Computed values

Zn3MgSe4 (P-43m, No. 215), Cu(Zn) center, chemically ordered alloy | DD-RSH-CAM | nearest-neighbour Cu–Se distance, charge state 0: 2.47 Å | copper displacement from the lattice site in the 0 charge state: 0.00 Å | nearest-neighbour Cu–Se distance, charge state -1: 2.46 Å | copper displacement from the lattice site in the -1 charge state: 0.01 Å